Computed values

According to DFT (r2SCAN), Cd2Os2O7 (space group Fd-3m) (-3% uniaxial strain along [111]) has an average volume per atom of 11.9 A^3/atom.
According to PBE+U, Ho2Gd2B2C3 (space group Pbam) has an average volume per atom of 17.1 A^3/atom.
At the DFT (r2SCAN) level, In6AlPAs6 (space group Cm) shows an average volume per atom of 27.2 A^3/atom.
At the PBE+D3(BJ) level, Ta2N2PI (space group Pc) shows an average volume per atom of 19.3 A^3/atom.